1. Au2 Cu1 Zn4 (R-3m), neutral copper-site vacancy (V_Cu), 28-site supercell, all Δμ = 0 relative to the elemental phases: r2SCAN+SOC defect formation energy 0.26 eV
2. Cd5 Pb1 Se2 Sn4 Te8 (Amm2): mBEEF density of states within about 0.4 eV of the Fermi level 0.177 states/eV per atom
3. MgTa2S4 (Pnnm): DFT-r2SCAN shear modulus (Hill average) 64.48 GPa, Young's modulus (Hill average) 159.2 GPa, Poisson's ratio (Hill average) 0.235, longitudinal speed of sound in a polycrystal 5.219 km/s, transverse speed of sound in a polycrystal 3.073 km/s, elastic Debye temperature 387.8 K
4. Mg2 S3 Te1 Zn2 (Cm): DFT-PBEsol volume 22.9 Å³ per atom
5. K2 S3 Se1 Sr1 Zn2 (Cm): DFT-r2SCAN volume 26.1 Å³ per atom
6. Zr3Pt2AuAl3 (P-62m): PET-MAD-S 1.6 (machine-learned potential) (remark: doubtful: it relaxed to a cell whose proportions differ from the given one's by over 8%) bulk modulus 149 GPa
7. ordered Sn0.25Ge0.75 (R-3m), neutral germanium-on-tin antisite (Ge_Sn), 32-atom supercell, Ge-rich conditions: r2SCAN+SOC defect formation energy 0.15 eV
8. S6 Sn1 V2 (C2/m): MGGAC net moment 0.22 μB per atom
9. Co3 Ir2 Rh1 (P3m1), (11-20) facet, 6.6-Å-thick slab: vdW-DF-C09 (remark: doubtful: it includes the strain energy of another functional's geometry) surface energy 3.27 J/m²
10. C2 O6 Rb1 Sm1 (C2/c), (001) facet, 13.3-Å-thick slab: DFT-r2SCAN net moment 0.50 μB per atom
11. Ba2Ir3O9 (I23), N substituting for O (site 1 of 2), 1 in 18: SevenNet-0 (machine-learned potential) substitution energy 3.10 eV
12. L10 NiPt (P4/mmm), W substituting for Pt, 1 in 16: r2SCAN+rVV10 density of states within about 0.4 eV of the Fermi level 1.028 states/eV per atom, spin polarisation near the Fermi level -49.96 %, net spin moment of the cell 15.95 μB, largest spin moment on one atom 0.892 μB